Calculated properties

formula & symmetry & method & result \\
\hline
Cu2 Pd1 Zr2 & P4/mbm & r2SCAN & interband part of Im ε(ω) at a photon energy of 3 eV 17; interband part of Im ε(ω) at a photon energy of 5 eV 9.0 \\
Ni2 Sn3 & P6$_{3}$/mmc & r2SCAN & E$_{f}$ -0.2 eV/atom \\
Sr2N2Br & C2/c & r2SCAN & spacing between the uppermost valence band and the next one of like spin 0.00 eV \\
Ba1 Sr2 & R-3m & r2SCAN & shortest Sr–Sr bond length 4.32 Å; shortest Ba–Ba bond length 4.37 Å \\